DFT results

W2GeSi3 [Cmmm], at 7.5 GPa
functional: DFT (PBEsol)
distance from Si to its farthest first-shell neighbor: 2.643 Å
relative change in volume ΔV/V0: -3.115 %

GeSi3 [Pmm2]
functional: DFT (PBEsol)
distance from Si to its farthest first-shell neighbor: 2.399 Å

Sc₂GeSiO₇ [Cm], biaxial ε∥ = +0.8%, (001) plane
functional: DFT (PBEsol)
distance from Si to its farthest first-shell neighbor: 1.659 Å
out-of-plane strain normal to (001): -0.825 %

FeCrSi2 [P21], +3% uniaxial strain along [100]
functional: DFT (PBEsol)
distance from Si to its farthest first-shell neighbor: 2.966 Å
mean transverse strain ε_trans: -0.953 %

Si₅CGe₄ [Imm2]
functional: DFT (PBEsol)
distance from Si to its farthest first-shell neighbor: 2.375 Å

MoCr2Si6 [C222]
functional: DFT (PBE)
distance from Si to its farthest first-shell neighbor: 2.649 Å

thortveitite (scandium disilicate), biaxial ε∥ = -1%, (001) plane
functional: DFT (PBEsol)
distance from Si to its farthest first-shell neighbor: 1.642 Å
out-of-plane strain normal to (001): 1.025 %

SiCO4 [Cmmm], at 3 GPa
functional: PBE+D3(BJ)
distance from Si to its farthest first-shell neighbor: 1.671 Å
relative change in volume ΔV/V0: -3.946 %

CdZnSi [P6̄m2], under 8 GPa
functional: DFT (PBE)
remark: doubtful
distance from Si to its farthest first-shell neighbor: 2.471 Å

Co₂Ni₂GeSi₃ [Pm], biaxial ε∥ = +1.6%, (001) plane
functional: DFT (PBE)
distance from Si to its farthest first-shell neighbor: 2.734 Å
out-of-plane strain normal to (001): -1.484 %

Pd₃Ni₅Si₈ [Cm], uniaxial [001] strain of -1.5%
functional: DFT (PBE)
distance from Si to its farthest first-shell neighbor: 2.789 Å
mean transverse strain ε_trans: 0.486 %

TiIrSi [Pnma], uniaxial [010] strain of +1.2%
functional: DFT (PBEsol)
distance from Si to its farthest first-shell neighbor: 2.716 Å
mean transverse strain ε_trans: -0.381 %

GeSi3O8 [Cmmm]
functional: DFT (PBE)
distance from Si to its farthest first-shell neighbor: 1.873 Å

NbWSi₄ [Amm2], biaxial ε∥ = -1.2%, (010) plane
functional: DFT (r2SCAN)
distance from Si to its farthest first-shell neighbor: 3.337 Å
out-of-plane strain normal to (010): 0.958 %

Si₄CSn₃ [Pm], under 0.5 GPa
functional: DFT (r2SCAN)
distance from Si to its farthest first-shell neighbor: 2.590 Å
relative change in volume ΔV/V0: -0.622 %

HfZrSi₃ [Cc], biaxial ε∥ = -2.4%, (001) plane
functional: DFT (r2SCAN)
distance from Si to its farthest first-shell neighbor: 3.240 Å
out-of-plane strain normal to (001): 3.404 %

SnCSi₂O₈ [C2], under 4 GPa
functional: DFT (PBE)
distance from Si to its farthest first-shell neighbor: 1.657 Å
relative change in volume ΔV/V0: -8.940 %

CoNiSi₂ [P2₁], uniaxial [001] strain of +2%
functional: DFT (PBE)
distance from Si to its farthest first-shell neighbor: 2.834 Å
mean transverse strain ε_trans: -0.641 %

ordered Zr₀.₅Ti₀.₅Si₂ [Amm2], biaxial ε∥ = +3%, (001) plane
functional: DFT (PBEsol)
distance from Si to its farthest first-shell neighbor: 3.066 Å
out-of-plane strain normal to (001): -2.163 %

ordered Sn₀.₅Si₀.₅O₂ [P2], uniaxial [010] strain of -1.5%
functional: DFT (PBEsol)
distance from Si to its farthest first-shell neighbor: 1.648 Å
mean transverse strain ε_trans: 0.300 %

SnGe2SiO8 [Imm2]
functional: DFT (PBEsol)
distance from Si to its farthest first-shell neighbor: 1.848 Å

ordered Si₀.₅Ge₀.₅ [Pnma], uniaxial [010] strain of +3%
functional: DFT (PBE)
distance from Si to its farthest first-shell neighbor: 2.445 Å
mean transverse strain ε_trans: -0.559 %

RuCo4Si10 [C2/m], at 4 GPa
functional: DFT (PBE)
distance from Si to its farthest first-shell neighbor: 2.850 Å
relative change in volume ΔV/V0: -2.218 %

ZrTiGe2Si2 [F222], -0.75% biaxial strain in the (001) plane
functional: DFT (PBE)
distance from Si to its farthest first-shell neighbor: 2.932 Å
out-of-plane strain normal to (001): 0.222 %